{"formula": "beta-MoB2", "sg": "R-3m", "case": "V substituting for Mo, 1 in 8", "xc": "BEEF-vdW", "density of states within about 0.4 eV of the Fermi energy [states/eV per atom]": 0.319}
{"formula": "CuAu-type NiPt", "case": "chromium replacing nickel (Cr_{Ni}), 1 of 16 replaced", "xc": "DFT-r2SCAN", "density of states within about 0.4 eV of the Fermi energy [states/eV per atom]": 1.049, "spin polarization P close to the Fermi level [%]": -49.24, "cell spin magnetic moment [μB]": 21.76, "largest atomic spin magnetic moment [μB]": 2.850}
{"formula": "strontium platinum germanide SrPt4Ge12", "sg": "Im-3", "case": "silicon replacing germanium (Si_{Ge}), with 8.33% silicon", "xc": "DFT-r2SCAN", "density of states within about 0.4 eV of the Fermi energy [states/eV per atom]": 0.455}
{"formula": "hafnium gallium sulfide HfGaS", "sg": "P4/nmm", "xc": "DFT-HSE06", "density of states within about 0.4 eV of the Fermi energy [states/eV per atom]": 0.264}
{"formula": "Ti5Cu3", "sg": "P4/mmm", "xc": "MS-B86bl", "density of states within about 0.4 eV of the Fermi energy [states/eV per atom]": 0.880}
{"formula": "gadolinium copper oxide GdCu2O4", "sg": "I41/a", "case": "bromine replacing oxygen (Br_{O}), 1 of 16 replaced", "xc": "DFT-r2SCAN", "density of states within about 0.4 eV of the Fermi energy [states/eV per atom]": 0.200, "spin polarization P close to the Fermi level [%]": 82.09, "cell spin magnetic moment [μB]": 33, "largest atomic spin magnetic moment [μB]": 6.770}
{"formula": "Y2Sc2CSb2", "sg": "I4/mmm", "case": "bismuth replacing antimony (Bi_{Sb}), 1 of 10 replaced", "xc": "DFT-PBEsol", "density of states within about 0.4 eV of the Fermi energy [states/eV per atom]": 0.705}
{"formula": "InGa2N2As", "sg": "P3m1", "xc": "optB88-vdW", "density of states within about 0.4 eV of the Fermi energy [states/eV per atom]": 0.088}
{"formula": "GeSi6C", "sg": "Amm2", "case": "antimony replacing germanium (Sb_{Ge}), 1 of 4 replaced", "xc": "SCAN+rVV10", "density of states within about 0.4 eV of the Fermi energy [states/eV per atom]": 0.112}
{"formula": "gadolinium tin oxide GdSnO", "sg": "P4/nmm", "case": "nitrogen replacing oxygen (N_{O}), 1 of 8 replaced", "xc": "DFT-HSE06", "density of states within about 0.4 eV of the Fermi energy [states/eV per atom]": 0.222, "spin polarization P close to the Fermi level [%]": 4.03, "cell spin magnetic moment [μB]": 55.92, "largest atomic spin magnetic moment [μB]": 6.930}
{"formula": "CrB-type NiB", "case": "oxygen replacing boron (O_{B}), with 8.33% oxygen", "xc": "rMS-RPBEl", "density of states within about 0.4 eV of the Fermi energy [states/eV per atom]": 0.366}
{"formula": "Ta2NbW3", "sg": "C2/m", "xc": "DFT-PBEsol", "density of states within about 0.4 eV of the Fermi energy [states/eV per atom]": 0.699}
{"formula": "thorium aluminum carbide Th2Al2C3", "sg": "Pnnm", "case": "lanthanum replacing thorium (La_{Th}), 1 of 8 replaced", "xc": "DFT-r2SCAN", "density of states within about 0.4 eV of the Fermi energy [states/eV per atom]": 0.202}
{"formula": "TaSiC2", "sg": "P-4m2", "case": "neutral C vacancy (next to 2 Si and 2 Ta), 32-atom cell", "xc": "r2SCAN-L", "density of states within about 0.4 eV of the Fermi energy [states/eV per atom]": 0.326}
{"formula": "intermetallic MgScPd4Sn2", "sg": "R-3m", "case": "neutral magnesium-on-scandium antisite (Mg_{Sc}), 32-atom host supercell", "xc": "DFT-r2SCAN", "density of states within about 0.4 eV of the Fermi energy [states/eV per atom]": 0.386}
{"formula": "perovskite Ti3AlC", "case": "germanium replacing titanium (Ge_{Ti}), 1 of 24 replaced", "xc": "DFT-r2SCAN", "density of states within about 0.4 eV of the Fermi energy [states/eV per atom]": 0.660}
{"formula": "α-FeSi2", "case": "platinum replacing silicon (Pt_{Si}), with 6.25% platinum", "xc": "r2SCAN+SOC", "density of states within about 0.4 eV of the Fermi energy [states/eV per atom]": 0.300}
{"formula": "intermetallic FeRh2Pt", "sg": "P4/mmm", "case": "neutral rhodium-on-platinum antisite (Rh_{Pt}), 32-atom host supercell", "xc": "DFT-HSE06", "density of states within about 0.4 eV of the Fermi energy [states/eV per atom]": 0.469, "spin polarization P close to the Fermi level [%]": 8.04, "cell spin magnetic moment [μB]": 35.49, "largest atomic spin magnetic moment [μB]": 3.706}
{"formula": "NiTi", "sg": "P31m", "xc": "WC", "density of states within about 0.4 eV of the Fermi energy [states/eV per atom]": 1.105, "spin polarization P close to the Fermi level [%]": 9.18, "largest atomic spin magnetic moment [μB]": 0.297}
{"formula": "calcium iridium gold germanide Ca2Ir3AuGe4", "sg": "P-4m2", "xc": "vdW-DF3-opt1", "density of states within about 0.4 eV of the Fermi energy [states/eV per atom]": 0.562}
{"formula": "TiV3In2C2", "sg": "P3m1", "case": "neutral V vacancy (site 1 of 3), 32-atom cell", "xc": "BEEF-vdW", "density of states within about 0.4 eV of the Fermi energy [states/eV per atom]": 0.616}
{"formula": "intermetallic ScZrPd4Ga2", "sg": "P-6m2", "case": "platinum replacing palladium (Pt_{Pd}) (next to 3 Ga, 4 Pd, 3 Sc and 1 Zr), 1 of 16 replaced", "xc": "DFT-HSE06", "density of states within about 0.4 eV of the Fermi energy [states/eV per atom]": 0.467}
{"formula": "intermetallic U3Bi4", "sg": "I-43d", "case": "tin replacing bismuth (Sn_{Bi}), with 6.25% tin", "xc": "DFT-PBEsol", "density of states within about 0.4 eV of the Fermi energy [states/eV per atom]": 2.789, "spin polarization P close to the Fermi level [%]": 79.52, "cell spin magnetic moment [μB]": 25.37, "largest atomic spin magnetic moment [μB]": 2.014}
{"formula": "platinum nickel silicide PtNi3Si2", "sg": "P4mm", "case": "germanium replacing silicon (Ge_{Si}) (next to 5 Ni and 4 Pt), 1 of 8 replaced", "xc": "optB86b-vdW", "density of states within about 0.4 eV of the Fermi energy [states/eV per atom]": 0.256}